Calculations on Pd₅Bi₂ (Cccm, #66) with DFT (r2SCAN) yield a R at λ = 450 nm of 58 %, a R at λ = 550 nm of 62 %, a R at λ = 633 nm of 63 % and a R at λ = 650 nm of 63 %.
With DFT (r2SCAN), we obtain for ScPt₈ (I4/mmm, #139) a R at λ = 450 nm of 57 %, a R at λ = 550 nm of 62 %, a R at λ = 633 nm of 67 % and a R at λ = 650 nm of 67 %.